DFT results

Formula, Space group, Theory, Density of electronic states g(E) within roughly 0.4 eV on either side of the Fermi level [states/eV per atom]
Y6AsN2S2, C2/m, LDA, 0.379